Computed values

PbGe$_{3}$Te$_{4}$ (space group R3m), pressurized to 3 GPa; PBEsol0; strong-absorption onset (α = 10 μm⁻¹): 1.836 eV; power reflection coefficient at 589 nm: 57.60 %; index of refraction n for 589 nm light: 6.903; Im(ñ) at 589 nm: 1.632; index of refraction n for 193 nm light: 1.116; Im(ñ) at 193 nm: 2.032
RbAs$_{4}$N$_{3}$O$_{6}$ (space group P6/mmm), in the unit cell of KAs$_{4}$N$_{3}$O$_{6}$; r²SCAN+D3(BJ); strong-absorption onset (α = 10 μm⁻¹): 4.267 eV; power reflection coefficient at 589 nm: 11.45 %; index of refraction n for 589 nm light: 2.023; Im(ñ) at 589 nm: 0.000; index of refraction n for 193 nm light: 2.133; Im(ñ) at 193 nm: 0.789
BaF2 (space group P63/mmc), at 4 GPa; DFT-PBEsol; strong-absorption onset (α = 10 μm⁻¹): 7.090 eV; power reflection coefficient at 589 nm: 7.325 %; index of refraction n for 589 nm light: 1.742; Im(ñ) at 589 nm: 0.000; index of refraction n for 193 nm light: 2.030; Im(ñ) at 193 nm: 0.000 [lab value: BaF2 (Fm-3m) at ambient pressure: refractive index 1.47 (nominal over transparency range)]
thoreaulite (SnTa$_{2}$O$_{6}$); DFT-PBEsol; strong-absorption onset (α = 10 μm⁻¹): 2.691 eV; power reflection coefficient at 589 nm: 22.20 %; index of refraction n for 589 nm light: 2.782; Im(ñ) at 589 nm: 0.037; index of refraction n for 193 nm light: 1.683; Im(ñ) at 193 nm: 1.545 [lab value: refractive index 2.388 (at 589 nm, least principal value)]
Li2TlAsS4 (space group I-42m), +1.5% biaxial strain in the (100) plane, other dimensions held; DFT (r2SCAN); strong-absorption onset (α = 10 μm⁻¹): 3.194 eV; power reflection coefficient at 589 nm: 20.93 %; index of refraction n for 589 nm light: 2.686; Im(ñ) at 589 nm: 0.056; index of refraction n for 193 nm light: 2.168; Im(ñ) at 193 nm: 1.887
cubic KCdF3 (space group Pm-3m), on the lattice of RbCdF3; MS-B86bl; strong-absorption onset (α = 10 μm⁻¹): 5.371 eV; power reflection coefficient at 589 nm: 3.741 %; index of refraction n for 589 nm light: 1.480; Im(ñ) at 589 nm: 0.000; index of refraction n for 193 nm light: 1.667; Im(ñ) at 193 nm: 0.450 [lab value: unstrained KCdF3 (Pnma): refractive index 1.46 (at 589 nm)]
K$_{2}$TiBr$_{4}$I$_{2}$ (space group C2/m), pressurized to 6 GPa; SCAN; strong-absorption onset (α = 10 μm⁻¹): 1.508 eV; power reflection coefficient at 589 nm: 25.12 %; index of refraction n for 589 nm light: 2.357; Im(ñ) at 589 nm: 1.150; index of refraction n for 193 nm light: 1.937; Im(ñ) at 193 nm: 0.369
CsFeO6I (space group P312), at 5 GPa; DFT (r2SCAN); strong-absorption onset (α = 10 μm⁻¹): 2.732 eV; index of refraction n for 589 nm light: 2.333; Im(ñ) at 589 nm: 0.001; index of refraction n for 193 nm light: 1.430
Mg$_{2}$Pb$_{5}$S$_{5}$Se$_{2}$ (space group Cm); TPSS; strong-absorption onset (α = 10 μm⁻¹): 2.073 eV; power reflection coefficient at 589 nm: 41.84 %; index of refraction n for 589 nm light: 4.600; Im(ñ) at 589 nm: 0.528; index of refraction n for 193 nm light: 1.339; Im(ñ) at 193 nm: 1.608
KMoOsO$_{6}$ (space group P312), in the unit cell of KCrOsO$_{6}$; hybrid DFT (HSE06); strong-absorption onset (α = 10 μm⁻¹): 2.754 eV; power reflection coefficient at 589 nm: 18.37 %; index of refraction n for 589 nm light: 2.500; Im(ñ) at 589 nm: 0.000; index of refraction n for 193 nm light: 1.425; Im(ñ) at 193 nm: 1.016
Ba2In2O5 (space group P21/c); hybrid DFT (HSE06); strong-absorption onset (α = 10 μm⁻¹): 4.154 eV; power reflection coefficient at 589 nm: 7.967 %; index of refraction n for 589 nm light: 1.786; Im(ñ) at 589 nm: 0.000; index of refraction n for 193 nm light: 1.944; Im(ñ) at 193 nm: 0.313
pyrite-type GeN2 (space group Pa-3), -1% uniaxial strain along [111]; DFT (r2SCAN); strong-absorption onset (α = 10 μm⁻¹): 4.057 eV; power reflection coefficient at 589 nm: 20.17 %; index of refraction n for 589 nm light: 2.631; Im(ñ) at 589 nm: 0.000; index of refraction n for 193 nm light: 3.335; Im(ñ) at 193 nm: 1.391